Calculated properties

According to ωB97M-V/SMD//B3LYP-D4 with no outer waters, [Ni(C6H12NO4)(H2O)2]+ in water (octahedral, triplet, ligand bound by 2 alcohol OH, 1 amine N and 1 carboxyl O, protonated at coordinated alcohol O ×2; ligand, in any protonation state: bicinate) has a Wiberg bond order from Ni to the ligand's carboxyl O of 0.22, a Wiberg bond order from Ni to the ligand's amine N of 0.21, a Wiberg bond order from Ni to the ligand's alcohol OH of 0.15, a lowest Wiberg bond order from Ni to water of 0.14 and a highest Wiberg bond order from Ni to water of 0.16.